Calculated properties

Compound & Space group & Functional & Result \\
\hline
ScPtAl & Pnma, no. 62 & r2SCAN & orbital-resolved DOS at E$_{F}$ for Sc 3d (eV⁻¹ per Sc atom) 0.61; orbital-resolved DOS at E$_{F}$ for Pt 5d (eV⁻¹ per Pt atom) 0.13; orbital-resolved DOS at E$_{F}$ for Al 3p (eV⁻¹ per Al atom) 0.37 \\
Ni$_{8}$Si$_{2}$As & C2/m, no. 12 & r2SCAN & orbital-resolved DOS at E$_{F}$ for Ni 3d (eV⁻¹ per Ni atom) 0.60; orbital-resolved DOS at E$_{F}$ for Si 3p (eV⁻¹ per Si atom) 0.28; orbital-resolved DOS at E$_{F}$ for As 4s (eV⁻¹ per As atom) 0.057; orbital-resolved DOS at E$_{F}$ for As 4p (eV⁻¹ per As atom) 0.32 \\
Ca$_{2}$Cu$_{2}$Zn & Immm, no. 71 & r2SCAN & orbital-resolved DOS at E$_{F}$ for Ca 3d (eV⁻¹ per Ca atom) 0.60; orbital-resolved DOS at E$_{F}$ for Cu 3d (eV⁻¹ per Cu atom) 0.094; orbital-resolved DOS at E$_{F}$ for Zn 3d (eV⁻¹ per Zn atom) 0.006 \\
Zr$_{2}$IrPt$_{3}$Si$_{4}$ & P-4m2, no. 115 & r2SCAN & orbital-resolved DOS at E$_{F}$ for Zr 4d (eV⁻¹ per Zr atom) 0.32; orbital-resolved DOS at E$_{F}$ for Ir 5d (eV⁻¹ per Ir atom) 0.11; orbital-resolved DOS at E$_{F}$ for Pt 5d (eV⁻¹ per Pt atom) 0.060; orbital-resolved DOS at E$_{F}$ for Si 3p (eV⁻¹ per Si atom) 0.097 \\